{"formula": "a-SiCN:H (39 at.% H, Si36N22C28H54)", "case": "reaction Si-N + H2O → Si-OH + H-N of one molecule with one Si-N bond, one site chosen for a low TS energy: bond length 1.75 Å, Si under attack bound to 1 H and 3 N, departing N bound to 3 Si at 113° and 122° from the bond", "xc": "r²SCAN+rVV10", "remark": "this method missed its lab check on reaction energies; the glass is a bond-switching model", "ΔrG at 25 °C and gas partial pressures of 1 bar each [eV]": 0.34, "ΔrG at 400 °C and gas partial pressures of 1 bar each [eV]": 0.95, "ΔrG at 900 °C and gas partial pressures of 1 bar each [eV]": 1.71}
{"formula": "carbon-doped oxide (SiCOH) with two CH3 for every three Si (amorphous Si27C18O45H54 model)", "case": "reaction Si-O + HCl → Si-Cl + H-O of one molecule with one Si-O bond, for one 1.63 Å Si–O bond selected for low transition-state energy, attacked Si coordinated by 3 O and 1 C, leaving O by 2 Si, Si–O–Si angle 140°", "xc": "r²SCAN+rVV10", "remark": "this method missed its lab check on reaction energies; the glass is a bond-switching model", "ΔrG at 25 °C and gas partial pressures of 1 bar each [eV]": 0.31, "ΔrG at 400 °C and gas partial pressures of 1 bar each [eV]": 0.85, "ΔrG at 900 °C and gas partial pressures of 1 bar each [eV]": 1.54}